Computed values

We ran DFT (r2SCAN) on HfNiSi3 [#65] and found that its ΔH_f is -0.54 eV per atom. When the (100) surface of ScFeC2 [P4/nmm] (6.6 Å film) is calculated with r2SCAN+rVV10 (remark: doubtful: it includes the strain energy of another functional's geometry), the E_surf is 2.22 J/m2. When a sheet of CdHgAsBr [Pmma] (2 layers) is calculated with SG4, the ionization energy is 5.40 eV. When MgBe2Zn2S5 [R3m] is calculated with DFT (r2SCAN), the V/N is 18.1 Å³/atom. We ran r2SCAN+D3(BJ)-ATM on the (11-20) In2Ga2N3As surface [#160] (8.9 Å thick film) and found that its ionization energy is 4.84 eV. When the (010) Mg4La2IrRh surface [#38] (4.1 Å thick film) is calculated with optB88-vdW, the calculated E_gap is 0.00 eV. When Zr_Ti in TiCu2Al [#225] (on 1 of 8 sublattice sites) is calculated with DFT (r2SCAN), the substitution energy is -0.10 eV. When NbMo2Se6 [#8] is calculated with rVV10, the density of states N(E) averaged over approximately E_F ± 0.2 eV is 0.446 states/eV per atom.